Calculated properties

Formula  Space group  Case  Theory  Remark  Result
gaseous Al2(C4H7O3)2(Me)4 in the saturated vapor over solid Al2(C4H7O3)2(Me)4 (C4H7O3 has SMILES COC(=O)C(C)[O-])  -  molecular crystal, space group P21/c, 2 formula units per primitive cell, hypothetical packing copied from the Ga analogue  PBE0-D4//rev-vdW-DF2  the same calculation in rev-vdW-DF2 missed its lab check on differences between like compounds; melting and decomposition are ignored; this method overstates metal-organics' vapor pressures, on average over tenfold  mol. frac. at temp. where VP is 1 Torr 1
NiAl  Pm-3m  free-standing 1.82 nm thick (110) film, 9 atomic layers, with 8.6 F atoms/nm² adsorbed in an ordered layer on the top face  r2SCAN meta-GGA  -  separation of atomic planes 1 and 2 from the top after relaxation 2.048 Å; separation of atomic planes 2 and 3 from the top after relaxation 2.025 Å; separation of atomic planes 3 and 4 from the top after relaxation 2.027 Å
wurtzite Al0.75Sc0.25N with In on 4.17% of the cation sites  -  stress-free, one quasi-random Al34Sc12In2N48 cell  DFT (PBEsol)  the same calculation in r2SCAN+rVV10 missed its lab check  optical dielectric constant normal to the c-axis 5.30; optical dielectric constant along the c-axis 5.58
low-cristobalite SiO₂(101) carrying 4.9 single (Q³) SiOH groups per 100 Å²  -  reaction O-H* + GeMe4 → O-GeMe3* + CH4 (first ligand exchange), 1.63 nm² cell  transition-state theory on RPBE//r2SCAN+rVV10  r2SCAN+rVV10 missed its lab check on barriers  decadic logarithm of the rate of passage over the barrier (s⁻¹ per empty site) starting from gas at 1 Torr and 100 °C -27.0; decadic logarithm of the rate of passage over the barrier (s⁻¹ per empty site) starting from gas at 1 Torr and 200 °C -21.1; decadic logarithm of the rate of passage over the barrier (s⁻¹ per empty site) starting from gas at 1 Torr and 300 °C -17.2; decadic logarithm of the rate of passage over the barrier (s⁻¹ per empty site) starting from gas at 1 Torr and 400 °C -14.4
monoanion [Cu(C₅H₇NO₄)(H₂O)]⁻ in water solution  -  distorted T-shaped, singlet, ligand bound by 1 amine N and 1 carboxyl O; ligand, in any protonation state: L-glutamate  B3LYP-D4/C-PCM with no outer waters  -  largest harmonic wavenumber 3791 cm-1
low-density a-InGaZnO₄ (ρ = 5.53 g/cm³)  -  Ga atom (bonded to 4 O; 3.35 Å from the defect) at interstitial H (charge -1; as H on metal; nearest metals Zn at 1.7 Å, In at 1.9 Å, Zn at 3.0 Å, Ga at 3.3 Å and Ga at 3.5 Å)  r2SCAN meta-GGA  such values missed their lab check; a learned potential made the glass; usually not the lowest form at this charge  quadrupole interaction constant C_Q of the ⁷¹Ga nucleus -21.9 MHz; EFG asymmetry parameter η 0.80
La-doped wurtzite Zn₀.₆₇Mg₀.₃₃O with La on 8.33% of cation sites and charge-compensating vacancies on 4.17% of cation sites  -  stress-free, one quasi-random Zn26Mg16La4O48 cell  DFT (PBEsol)  the same calculation in r2SCAN+rVV10 missed its lab check  optical dielectric constant normal to the c-axis 4.06; optical dielectric constant along the c-axis 4.17
reaction 1/2 [RhCl(CO)2]2(g) + 3/2 [Al(CH3)2Cl]2(g) + 2 H2(g) → RhAl(s) + 2 Al(CH3)Cl2(g) + 2 CO(g) + 4 CH4(g)  -  -  optB88-vdW//rev-vdW-DF2  this method missed its lab check, putting depositions too far uphill  reaction energy (electronic) -1.88 eV; reaction Gibbs energy at 200 °C with all gaseous species at partial pressures of 1 bar -4.32 eV; reaction Gibbs energy at 300 °C with all gaseous species at partial pressures of 1 bar -4.85 eV; reaction Gibbs energy at 400 °C with all gaseous species at partial pressures of 1 bar -5.36 eV